According to r2SCAN on HSE06 geometries, F substituting for O next to S substituting for O in monoclinic hafnia (P2₁/c) (charge 0, spin 1/2, on the O site with 3 Hf at a mean 2.08 Å and the O site with 3 Hf at a mean 2.08 Å, about C1 symmetry) (remark: this charge is never the stable one) has a total spin population on the F atoms of 0.04 electrons, a total spin population on the Hf atoms of 0.66 electrons, a total spin population on the O atoms of 0.28 electrons and a total spin population on the S atoms of 0.02 electrons.
According to DFT-HSE06, F substituting for N next to Mn substituting for Ga in gallium(III) nitride (charge -1, spin 5/2, about C1 symmetry) has a total spin population on the F atoms of 0.06 electrons, a total spin population on the Ga atoms of 0.12 electrons, a total spin population on the Mn atoms of 4.57 electrons and a total spin population on the N atoms of 0.25 electrons.
At the DFT-HSE06 level, Ga substituting for Zr next to a F interstitial in monoclinic zirconium dioxide (P2₁/c) (charge -1, spin 1/2, about C1 symmetry) (remark: this charge is never the stable one) shows a total spin population on the F atoms of 0.00 electrons, a total spin population on the Ga atoms of 0.00 electrons, a total spin population on the O atoms of 1.04 electrons and a total spin population on the Zr atoms of -0.04 electrons.